Computed values

formula & symmetry & theory & calculated electronic band gap at the HISS level [eV] & calculated HISS minimum direct gap minus fundamental gap [eV] \\
\hline
trigonal K₃Br₂Cl & P3̄m1 & HISS & 6.26 & 0.00 \\